rev-vdW-DF2//r2SCAN+rVV10 gives the reaction TiCl4 → TiCl3* + Cl* (dissociative adsorption) on Ru(0001) surface, no adsorbates or surface termination groups (periodic surface cell, 1.01 nm²) (remark: not checked against measurements; other bonds change too) a reaction energy from separated reactants to product of -2.93 eV.
RPBE//r2SCAN+rVV10 predicts that the reaction Ru(tmm)(CO)3 → C7H5O3Ru* + H* (by C-H scission; Ru(tmm)(CO)3 = tricarbonyl(trimethylenemethane)ruthenium) on bare (110) face of molybdenum (simulation cell cross-section 1.12 nm²) (remark: not checked against measurements) has a reaction energy from the separated reactants to the adsorbed products of -2.84 eV.
r2SCAN+rVV10 gives the reaction O-H* + MoCl5 → O-MoCl4* + HCl at a full inhibitor layer of ethanol (bound by EtOH + OH* → C2H5O* + H2O; 3.4 per nm²) on a-SiO<sub>2</sub> (4.1 OH/nm²) (simulation cell cross-section 1.45 nm²) (remark: not checked against measurements; one patch of a glass that a learned potential made; other bonds change too; the slab has a lower form) a reaction energy from the separated reactants to the adsorbed products of 0.64 eV and an energy of the separated products relative to the separated reactants of 0.05 eV.